First-principles data

TiTa4C5 (space group I4/m), interstitial H | DFT-r2SCAN | E_bind (single H interstitial): -1.86 eV | ΔV on adding one H atom: 3.3 Å³ | total magnetic moment of the cell with one extra H atom relative to the pristine cell: 0.00 Bohr magnetons
Ga3InPAs3 on Ga2AsSb (ε = −1%) with anion-first stacking | DFT-PBEsol | magnitude of the barrier strain: 2.01 %
K2Ca(CN2)2 (space group P-4) | DFT-HSE06 | net magnetization: 0.00 μ_B/atom
Li2TeO4 (space group C2/c) | DFT-r2SCAN | ρ: 4.59 g/cm³ | cohesive energy per atom: 4.07 eV/atom [measured: Li2TeO4 (tetragonal, distorted inverse spinel, P4122): density 4.48 g/cm³ (measured density)]
MgGa2Te4 (space group R-3m) | vdW-DF3-opt2 | enthalpy of formation: -0.43 eV/atom
LaHfTa5Mo3 (space group Cmcm) | DFT-r2SCAN | net magnetization: 0.00 μ_B/atom
TlBiO2(NO3)2(010) (space group P222_1) | band alignment in G0W0 (on r2SCAN's bands) | G₀W₀ ionisation potential (IP): 9.43 eV | electron affinity χ of the lowest-energy surface from G_0W_0: 6.48 eV
ThIrGe3 (space group I4mm), (100) surface | r2SCAN+rVV10 | electron work function: 4.09 eV
knock-on displacement of Hg in GaSb at a strain of −1.1% | DFT-PBEsol | ΔV_rel of the defect pair: -15.2 Å³
SrIrGa(001) (space group P4/nmm) | DFT-r2SCAN | electron work function: 2.30 eV
ThOSe (space group P4/nmm) | r2SCAN+D4 | enthalpy of formation: -3.27 eV/atom
ThPd2Ge2 (space group I4/mmm) | DFT-r2SCAN | volume: 18.9 Å³/atom
sulvanite-type Cu3TaS4 (space group P-43m) | r2SCAN+rVV10 | ρ: 5.13 g/cm³ | E_compound − E_competing phases: -39 meV atom⁻¹ | cohesive energy per atom: 4.83 eV/atom
TiN/HfO2 (1.9 nm)/SiO2 (0.7 nm) with 3 N in the oxygen plane and 4 Ga in the contact plane | LDA | gate threshold voltage: 0.357 V | common logarithm of the gate leakage current per unit area: -4.63 A/cm² | effective work function of the gate electrode (Φ_m,eff): 4.56 eV | interfacial work of separation: 5.67 J/m2
PdO2 (space group P-3m1) | rev-vdW-DF2 | ρ: 6.65 g/cm³ | E_compound − E_competing phases: 16 meV atom⁻¹ [measured: PdO2 (rutile, P42/mnm): density 7.44 g/cm³ (powder, pycnometric)]
Zr3N4 (space group P2/m) | DFT-r2SCAN | calculated minimum vertical gap between the valence and conduction bands: 0.68 eV [measured: Zr3N4 (cubic (c-Zr3N4), I-43d): band gap 1.6 eV]